## Mo(CO)6 adsorbed on the Mo(111) surface
rev-vdW-DF2 results
adsorption-induced change in zero-point energy: -0.1 eV
adsorbate net charge from Bader charge analysis: -3.29 e
work-function difference between the surface with and without the adsorbate, one adsorbate per 1.55 nm²: 0.59 eV
wavenumber of the stiffest harmonic adsorbate mode: 2007 cm^-1